| Crystal | Space group | Functional | Remark | Static relative permittivity |
|---|---|---|---|---|
| ordered Cd₀.₅Mg₀.₅S₀.₂₅Te₀.₂₅Se₀.₅ | Amm2, no. 38 | PBEsol | doubtful | 9.1 |